Calculated properties

## Ba2 Cu1 (#164)
r2SCAN+rVV10 results
density: 4.01 g cm⁻³
E_compound − E_competing phases: 108 meV/atom
cohesive energy E_c: 2.76 eV/atom
N(E_F): 0.93 per eV per atom

## Al2 Ca2 Ge2 Te1 (#166), elements: metals
DFT-r2SCAN results
formation energy of the most stable exchange antisite pair: 2.28 eV